Calculated properties

ordered Sn₀.₁₂₅Ge₀.₇₅Si₀.₁₂₅ (R3m) was studied in r²SCAN+rVV10, where its total magnetic moment per atom equals 0.00 μB per atom.